Calculated properties

With DFT-r2SCAN, we obtain for trigonal LiEuAg2P2 (space group P-3m1) a bulk modulus of 72 GPa.

With r²SCAN+U, we obtain for orthorhombic CoHF3 (space group Pnma) (remark: the magnetic order is undecided) a largest atomic moment of 2.65 μB, a magnetisation of 0.00 T and a lead of parallel spins over the best other order of 0.0 meV per magnetic atom.